Y-Rh-Pd-In compound Y₃Rh₂PdIn₃ (space group P-62m, #189), (10-10) surface plane, 12.9 Å film | rev-vdW-DF2 | electronic DOS in a window of about ±0.2 eV centered on the Fermi energy: 0.731 states/eV per atom
Mg-Zn-Bi compound MgZnBi (space group C2/m, #12) | r²SCAN+D3(BJ) | electronic DOS in a window of about ±0.2 eV centered on the Fermi energy: 0.197 states/eV per atom
Co-Ni-Al compound Co₂Ni₃Al₂ (space group C2/m, #12) | WC | electronic DOS in a window of about ±0.2 eV centered on the Fermi energy: 0.890 states/eV per atom | spin polarisation near the Fermi level: -40.05 % | maximum spin magnetic moment on a single atom: 1.320 Bohr magnetons
Ba-Pt-Zn compound BaPtZn (space group P-6m2, #187), (11-20) surface plane, 17.5 Å film | r²SCAN+SOC | electronic DOS in a window of about ±0.2 eV centered on the Fermi energy: 0.372 states/eV per atom
V-Ru compound V₇Ru (space group I4/mmm, #139) | AM05 | electronic DOS in a window of about ±0.2 eV centered on the Fermi energy: 1.123 states/eV per atom
Pt-Cu compound Pt₃Cu, (110)-oriented film, about 10 Å thick ({100} on the underlying cubic axes), with Pd for the outermost Pt | DFT (PBEsol) | electronic DOS in a window of about ±0.2 eV centered on the Fermi energy: 1.400 states/eV per atom
niobium germanide (Nb₅Ge) (space group Cmmm, #65), (010) surface plane, 20.3 Å film | r²SCAN+SOC | electronic DOS in a window of about ±0.2 eV centered on the Fermi energy: 0.934 states/eV per atom
Pt-Pd-Au compound PtPd₂Au (space group C2/m, #12), (11-20) surface plane, 8.3 Å film | hybrid DFT (HSE06) | electronic DOS in a window of about ±0.2 eV centered on the Fermi energy: 0.760 states/eV per atom
Pd4P (space group I41/a), (001) surface, 11.1 Å film | mBEEF | electronic DOS in a window of about ±0.2 eV centered on the Fermi energy: 0.439 states/eV per atom
titanium iridium germanide (Ti₂IrGe₂) (space group P4/mnc, #128), (100) surface plane, 6.4 Å film | HSE03 | electronic DOS in a window of about ±0.2 eV centered on the Fermi energy: 0.401 states/eV per atom
Nb3MoCN2 (space group Immm) | hybrid DFT (HSE06) | electronic DOS in a window of about ±0.2 eV centered on the Fermi energy: 0.310 states/eV per atom
Zr4AsN2S (space group P-6m2), (11-20) surface, 8.4 Å film | DFT (r2SCAN) | electronic DOS in a window of about ±0.2 eV centered on the Fermi energy: 0.468 states/eV per atom
ytterbium aluminum germanide (YbAl₂Ge₂) (space group P-3m1, #164) | hybrid DFT (HSE06) | electronic DOS in a window of about ±0.2 eV centered on the Fermi energy: 0.110 states/eV per atom
WRhNi6 (space group I4/mmm), (100) surface, 7.3 Å film | DFT (PBEsol) | electronic DOS in a window of about ±0.2 eV centered on the Fermi energy: 1.221 states/eV per atom | spin polarisation near the Fermi level: -6.69 % | maximum spin magnetic moment on a single atom: 0.086 Bohr magnetons
barium platinum silicide (Ba₂PtSi) (space group Amm2, #38), (010) surface plane, 5.0 Å film | DFT (PBEsol) | electronic DOS in a window of about ±0.2 eV centered on the Fermi energy: 0.702 states/eV per atom
hafnium molybdenum germanide (HfMoGe) (space group Pnma, #62), (001) surface plane, 12.4 Å film | rev-vdW-DF2 | electronic DOS in a window of about ±0.2 eV centered on the Fermi energy: 0.526 states/eV per atom
titanium molybdenum gallium carbide (TiMo₃Ga₂C₂) (space group P3m1, #156), (11-20) surface plane, 6.1 Å film | r²SCAN+D3(BJ)-ATM | electronic DOS in a window of about ±0.2 eV centered on the Fermi energy: 0.709 states/eV per atom
Sc8RuCu2 (space group C2/m), (110) surface, 4.5 Å film | r²SCAN+SOC | electronic DOS in a window of about ±0.2 eV centered on the Fermi energy: 1.214 states/eV per atom
Nb-Ir-Rh compound Nb₅IrRh₄ (space group P4/mmm, #123) | DFT (PBEsol) | electronic DOS in a window of about ±0.2 eV centered on the Fermi energy: 0.814 states/eV per atom | arithmetic mean of the Voigt and Reuss shear moduli: 93.30 GPa | isotropic Young's modulus in the Voigt–Reuss–Hill (VRH) scheme: 249.0 GPa | C11: 403.9 GPa | C12: 143.8 GPa | C13: 187.7 GPa
Ta-Mo compound TaMo, (001)-oriented film, about 11 Å thick ({110} on the underlying cubic axes), with Ti for the outermost Ta | DFT (r2SCAN) | electronic DOS in a window of about ±0.2 eV centered on the Fermi energy: 1.062 states/eV per atom
CaSc2Zn9 (space group C2/m), (100) surface, 4.3 Å film | HISS | electronic DOS in a window of about ±0.2 eV centered on the Fermi energy: 0.585 states/eV per atom
Hf-Co-Zn compound Hf₅CoZn₄ (space group P4/mmm, #123) | DFT (PBEsol) | electronic DOS in a window of about ±0.2 eV centered on the Fermi energy: 0.474 states/eV per atom
U-Pt compound UPt₃ (space group P6₃/mmc, #194), (0001) surface plane, 7.4 Å film | PBEsol+SOC | electronic DOS in a window of about ±0.2 eV centered on the Fermi energy: 1.709 states/eV per atom | maximum spin magnetic moment on a single atom: 1.235 Bohr magnetons | maximum absolute local orbital moment: 1.664 Bohr magnetons
Ti-Ta-Ru compound Ti₂TaRu₃ (space group Cmmm, #65) | WC | electronic DOS in a window of about ±0.2 eV centered on the Fermi energy: 0.676 states/eV per atom
Co3Pd (space group I4/mmm), (100) surface, 3.6 Å film | hybrid DFT (HSE06) (remark: doubtful: the run may have ended in a false, metastable or unconverged electronic or spin state) | electronic DOS in a window of about ±0.2 eV centered on the Fermi energy: 0.266 states/eV per atom | spin polarisation near the Fermi level: -15.52 % | maximum spin magnetic moment on a single atom: 2.345 Bohr magnetons
Rh-Pd compound Rh₃Pd (space group P4/mmm, #123), (110) surface plane, 3.8 Å film | GAM | electronic DOS in a window of about ±0.2 eV centered on the Fermi energy: 2.500 states/eV per atom
Mg-Ce compound MgCe (space group Pm-3m, #221) | HISS | electronic DOS in a window of about ±0.2 eV centered on the Fermi energy: 2.082 states/eV per atom
V-Pt compound V₇Pt (space group I4/mmm, #139), (100) surface plane, 10.5 Å film | DFT (r2SCAN) | electronic DOS in a window of about ±0.2 eV centered on the Fermi energy: 0.931 states/eV per atom
Hf2ZrNi (space group P4/mmm), (110) surface, 8.9 Å film | DFT (r2SCAN) | electronic DOS in a window of about ±0.2 eV centered on the Fermi energy: 0.930 states/eV per atom
YGa4 (space group Imma), (100) surface, 6.6 Å film | r²SCAN+SOC (remark: doubtful) | electronic DOS in a window of about ±0.2 eV centered on the Fermi energy: 0.312 states/eV per atom
Mn6CN2 (space group P-31m) | optPBE-vdW | electronic DOS in a window of about ±0.2 eV centered on the Fermi energy: 0.810 states/eV per atom | spin polarisation near the Fermi level: 10.02 % | maximum spin magnetic moment on a single atom: 1.809 Bohr magnetons
vanadium tungsten germanide (V₃W₃Ge₂) (space group R32, #155), (10-10) surface plane, 3.9 Å film | DFT (PBEsol) | electronic DOS in a window of about ±0.2 eV centered on the Fermi energy: 0.984 states/eV per atom